Compound  Space group  Theory  Result
NaAlSnTe₃Se  P1  r2SCAN  density 4.208 g/cm³; mean distance to the nearest neighbour 2.588 Å; lattice constant a 6.806 Å; lattice constant b 7.042 Å; lattice constant c 7.067 Å; mean distance from Se to its 2 nearest neighbours 2.480 Å
HgBe₃S₂Te₂  R3m  r2SCAN  density 5.173 g/cm³; mean distance to the nearest neighbour 2.344 Å; lattice constant a 3.475 Å; lattice constant c 50.38 Å; mean distance from the Be site to its 4 nearest neighbours 2.212 Å
V₃S₂Se₃Te  Cm  r2SCAN+D3(BJ)  density 5.285 g/cm³; mean distance to the nearest neighbour 2.433 Å; lattice constant a 17.20 Å; lattice constant b 3.317 Å; lattice constant c 6.670 Å; β of the conventional cell 106.3 °
Zn₄Pt₂GaSi  P6̄m2  r2SCAN  density 10.16 g/cm³; mean distance to the nearest neighbour 2.526 Å; lattice constant a 4.198 Å; lattice constant c 8.027 Å; mean distance from the Zn site to its 11 nearest neighbours 2.756 Å